Computed values

## BiInMn2O6 (R3), Co on the Mn site (site 1 of 2), 1/8 substitution
r²SCAN+rVV10 results
remark: doubtful: the run may have ended in a false, metastable or unconverged electronic or spin state
net spin magnetic moment per cell: 28 μ_B

## ordered W0.25Mo0.75Fe2 (P3m1), neutral Mo vacancy (next to 12 Fe, 3 Mo and 1 W), 36-atom simulation cell
PBEsol results
remark: doubtful: a reported test of magnetic order or of stability may not show what is said of it
net spin magnetic moment per cell: 11.66 μ_B